Calculations on B replacing Si (BSi) in 4H-SiC (4H polytype, charge 0, spin 1/2, on the hexagonal site of Si, about Cs symmetry, nucleus: C with 4 Si at 1.89 Å, 2.96 Å from the atom with the most spin, mean of 2 alike) with r2SCAN on HSE06 geometries (remark: in a test radical the isotropic part was over 25% off the all-electron value) yield a ¹³C Fermi contact term a of 15.6 MHz and an axial component b of the carbon-13 hyperfine tensor (A∥ = a + 2b) of 5.75 MHz.